When the elementary step IrI* → Ir* + I* on the Si-terminated (011) facet of IrSi (indexed in the cell with b < a < c) is calculated with rev-vdW-DF2 (remark: this method puts whole depositions too far uphill), the reaction energy at infinite separation of the adsorbed species is 0.56 eV.

When silicon at the aluminum position (Si_{Al}) in wurtzite AlN in P6_3mc (charge +1, atom: N with 1 Si at 1.78 Å and 3 Al at 1.94 to 1.95 Å, 1.8 Å from the defect) is calculated with PBEsol ΔSCF on r²SCAN geometries (remark: such values missed their lab check), the N 1s core-level shift relative to the perfect crystal is 1.19 eV.

We ran HSE06 on r²SCAN geometries on an O atom (bonded to 1 In and 4 Zn; 4.00 Å from the defect) at an O vacancy holding one H (charge +1; as H on metal; the missing O was bonded to 1 In and 3 Zn; nearest metals Zn at 1.9 Å, Zn at 2.0 Å, Zn at 2.2 Å, In at 2.4 Å and Zn at 3.0 Å) in a-InZnO (In:Zn = 1:1) (remark: such values missed their lab check; a learned potential made the glass) and found that its ¹⁷O NMR quadrupolar coupling parameter C_Q is 2.81 MHz.

When SiHCl2 adsorbed on Si-terminated ZrSi2(021) (axes c < a < b) is calculated with rev-vdW-DF2, the shortest bond from adsorbate Si to surface Si is 2.31 angstrom, the d_min(Si–Zr), adsorbate Si to surface Zr is 2.98 angstrom, the d_min(H–Zr), adsorbate H to surface Zr is 2.15 angstrom, the intra-adsorbate Cl–Si bond length is 2.06 angstrom and the intra-adsorbate Si–H bond length is 1.56 angstrom.

We ran HSE on an N dangling bond (backed by two Ga and one Al) with O in place of the N near the interface of Al2O3 on Al0.25Ga0.75N(0001) (interface 2 (Al2O3 on N-polar Al0.25Ga0.75N(000-1)), 1.3 Å into the Al0.25Ga0.75N) (remark: one site in one model) and found that its net spin polarization N↑ − N↓ in charge state 0 is 0.00 μ_B, its length of the shortest bond formed by the O atom, with Al, charge state 0 is 1.815 angstrom and its IAO partial charge on O (charge state 0) is -0.79 e.

We ran r²SCAN+rVV10 on the band of the umbrella of SiH3 bonded to Si (one mode per cell) at the reacting site before the step Si2H5* → SiH* + SiH4(g) (at two bonded surface atoms (Si-Si2H5 and Si-H)) on otherwise H-covered Si(110) (1.3 nm² cell) and found that its harmonic vibrational frequency is 868 cm⁻¹ and its harmonic frequency with H replaced by D is 641 cm⁻¹.

When the reaction CH2C(C)C(C)CH2O* → CH2C(C)C(C)CH2* + O* on Ru(0001) precovered with 11.8 O per nm² (1.02 nm² cell) is calculated with harmonic transition-state theory on optB88-vdW//rev-vdW-DF2 (remark: the same calculation in rev-vdW-DF2 missed its lab check on clean surfaces' barriers), the log10(k_f/s⁻¹) at 200 °C is 6.8, the log10(k_f/s⁻¹) at 300 °C is 7.9, the log10(k_f/s⁻¹) at 400 °C is 8.8 and the log10 of the reverse rate constant in s⁻¹ at 300 °C, per site at unit coverages is -1.9.

When the nitrogen-vacancy pair (N_{O}–V_{O}) in baddeleyite (ZrO2) (charge -1, on the O site with 4 Zr at 2.15 to 2.27 Å, atom: O with 3 Zr at 2.03 to 2.17 Å and 1 N at 2.58 Å, 2.6 Å from the defect) is calculated with HSE06 ΔSCF on r²SCAN geometries (remark: such values missed their lab check), the O 1s XPS chemical shift vs. the equivalent site in the defect-free crystal is -0.41 eV and the O 1s core-level binding energy shift relative to the average over O sites in the perfect crystal is -0.65 eV.

We ran DD-r²SCAN on rhodium at the hafnium position (Rh_{Hf}) in monoclinic HfO2 (net magnetization 0 μB (q = -1), 1 μB (q = -2)) (remark: the host also self-traps holes; such values missed their lab check) and found that its emission linewidth at 0 K for hole capture by the -2 charge state is 0.58 eV.

We ran transition-state theory on rev-vdW-DF2//r²SCAN+rVV10 on tricarbonyl(trimethylenemethane)ruthenium adsorbed on a full inhibitor layer of (dimethylamino)trimethylsilane (bound by SiMe3(NMe2) → SiC5H14N* + ½ H2; 2.0 per nm²) on Co(0001) (clean surface) (lateral cell area 1.47 nm², under 10 Pa of gas) (remark: not checked against measurements; it binds more strongly between the inhibitors; rates may be too high at low temperature; with estimated vibrations) and found that its log10 of the equilibrium fractional coverage by the intact molecule at 250 °C, ignoring reactions is -9.0.

We ran r²SCAN on an O atom (bonded to 2 In and 2 Ga; 2.88 Å from the defect) at an O vacancy holding one H (charge +1; as H on metal; the missing O was bonded to 1 In, 1 Ga and 2 Zn; nearest metals Zn at 2.0 Å, Zn at 2.0 Å, Ga at 2.2 Å, In at 2.9 Å and Zn at 3.1 Å) in non-crystalline In–Ga–Zn oxide with [In]:[Ga]:[Zn] = 2:1:2 (remark: such values missed their lab check; a learned potential made the glass; includes a lasting rearrangement of the glass) and found that its ¹⁷O NMR quadrupolar coupling parameter C_Q is -2.74 MHz and its asymmetry parameter η of the electric field gradient tensor is 0.30.

When the reaction HCl(g) → HCl(surface, split or whole) on initially clean wurtzite ZnO(10-10) surface after adsorption of 1.5 HCl molecules per nm² (cell area 1.34 nm²) is calculated with rev-vdW-DF2//r²SCAN+rVV10 (remark: not checked against measurements), the cumulative average reaction energy up to this coverage, starting from zero is -2.12 eV and the coverage-averaged reaction energy, 0.7 nm⁻² → this coverage is -2.27 eV.

When the surface step TaI5* + AlH2* → TaI4* + AlH2I* on the aluminum-terminated (110) face of Al3Ta is calculated with r²SCAN+rVV10//rev-vdW-DF2 (remark: the same calculation in rev-vdW-DF2 missed its lab check; a lower minimum lies just before the saddle; further bonds break past the saddle), the barrier height from the separately adsorbed reactants is 0.11 eV.

We ran ωB97M-V//ωB97X-D3(BJ) on the gas-phase dissociation GeH3(OMe)⁺ → GeH2(OMe) + H⁺ (remark: not checked against measurements) and found that its dissociation energy (T = 0 K) is 7.41 eV.

We ran PBE0-D3(BJ)//ωB97X-D3(BJ) on the NH2⁺ + AlH(NH2) + 2e⁻ fragmentation channel of gas-phase AlH(NH2)2 under electron impact (remark: not checked against measurements) and found that its thermochemical reaction threshold ΔE(0 K) is 15.48 eV.

When the gas-phase reaction TiFCl3 → TiCl3 + F is calculated with CCSD(T)//PBE0-D3(BJ), the bond strength as the dissociation enthalpy at T = 298 K is 530.0 kJ mol⁻¹.

We ran LAK with a full core hole on r²SCAN geometries on an O atom (neighbours Ga at 1.89 Å (which has 4 O), Ga at 1.92 Å (5 O), In at 2.29 Å (5 O), In at 2.30 Å (6 O)) in non-crystalline In–Ga–Zn oxide with [In]:[Ga]:[Zn] = 4:2:3 (defect-free, melt-quenched sample 1, broadened by 1 eV, energy scale aligned to the experimental peak of ZnO) (remark: such values missed their lab check; a learned potential made the glass) and found that its rising-edge energy at 0.25 Mb in the O K-edge absorption spectrum is 532.51 eV, its O K-edge XAS intensity-weighted average energy (IWAE, 528–548 eV) is 538.40 eV, its oxygen K-edge absorption peak energy (1st of 3 peaks) is 534.3 eV, its energy of the 2nd of 3 maxima in the oxygen K-edge X-ray absorption spectrum is 537.4 eV and its O K-edge photoabsorption peak location (no. 3 of 3) is 539.4 eV.

When an ordered monolayer of the phosphonic acid C12H27O3P (R-PO(OH)2 → RPO3* + H2, R = dodecyl) on bare Mo(110) (3.58 molecules per nm², 1 per cell) is calculated with rev-vdW-DF2 (remark: this kind of calculation missed its lab check), the height of the monolayer's topmost atom above that of the uncoated surface, excluding hydrogen atoms is 12.8 angstrom.

When the gas-phase dissociative electron attachment e⁻ + CoCp(CO)(PH3) → Co(CO)(PH3) + Cp⁻ is calculated with ωB97M-V//ωB97X-D3(BJ) (remark: not checked against measurements), the thermochemical reaction threshold ΔE(0 K) is 1.45 eV.

When an F atom (bonded to Al of the surface; F-surface Al 1.66 Å) of reacted MoF6 (split into F4Mo (on Al and O) and 2 × F (on Al)) on clean α-Al2O3(0001) surface (adsorbed at an areal density of 0.73/nm²) is calculated with HSE06 ΔSCF on r²SCAN+rVV10 geometries (remark: not checked against measurements; other products may be lower), the F 1s binding energy minus that of F bonded to Mo in gaseous MoF6 is -4.42 eV.

When two-step thermal ALD of PtSi on the Si termination of PtSi(011) (axis convention b < a < c) with the Pt(CH2CHCH2)2 half-cycle followed by the SiH2I2 half-cycle (doses: 10 Pa for 2 s then 100 Pa for 10 s, with 5 s purges) is calculated with a mean-field microkinetic model on optB88-vdW//rev-vdW-DF2 (worse than guessing on published processes) (remark: this model missed its lab check; growth from the precursor alone may be false; the model has no sink for the precursor's carbon, so any that stays limits growth; some by-products' volatility is assumed; no growth of PtSi, with solid C favoured; that may be false, as this functional puts deposition too far uphill; not yet steady), the net Pt loading per cycle at T = 200 °C is 0.00 atoms/nm² and the net Si loading per cycle at T = 200 °C is 0.00 atoms/nm².

We ran GGA-PBEsol on the Σ73 (830)[001] symmetric tilt grain boundary in fcc Al (remark: not checked against measurements) and found that its work of separation, W_sep is 1.81 J/m^2.

When jacutingaite (HgPt2Se3) (DFT-r2SCAN optimised crystal structure) is calculated with r²SCAN + SOC + Boltzmann transport with a constant mean free path (remark: the same calculation in r2SCAN missed its lab check), the Hall carrier density at 295 K from the absolute value of the average Hall coefficient is 0.239 ×10²² cm⁻³ and the ratio of Hall mobility to mean free path (in nm) at 295 K is 3.08 cm2/V·s.

We ran scalar-relativistic ωB97M-V on an isolated pair of neutral S and W atoms (lowest electronic state found, relative to the separate atoms) (remark: not checked against measurements) and found that its energy relative to the separated atoms at R = 0.25 Å is 10915.9 eV, its energy relative to the separated atoms at R = 0.3 Å is 6951.7 eV, its energy relative to the separated atoms at R = 0.35 Å is 4649.0 eV, its energy relative to the separated atoms at R = 0.4 Å is 3223.2 eV, its energy relative to the separated atoms at R = 0.45 Å is 2275.6 eV and its energy relative to the separated atoms at R = 0.5 Å is 1631.8 eV.